Computed values

Crystal & Symmetry & Functional & Enthalpy of formation [eV/atom] \\
\hline
BeF6Si & Imm2 & HSE06 hybrid DFT & -3.23 \\
PReTi & Ima2 & r2SCAN meta-GGA & -0.91 \\
BCMo3 & Cmcm & r2SCAN meta-GGA & -0.27 \\
InHf2NbO8 & P1 & r2SCANh & -3.14 \\
CaO6S2 & R-3m & HSE06 hybrid DFT & -1.85 \\
Gd2LiOs & Fm-3m & r2SCAN meta-GGA & -0.14 \\
LaNi9Si4 & I4/mcm & DFT (PBEsol) & -0.65 \\
TmIr3B3 & P63/m & DFT (PBE) & -0.49 \\
CuLiO2 & R-3m & HSE06 hybrid DFT & -1.06 \\
Gd3PbN & Pm-3m & r2SCAN meta-GGA & -1.06 \\
GeO4S & Pnma & r2SCANh & -1.35 \\
LaRhP & P63/mmc & DFT (PBEsol) & -1.26 \\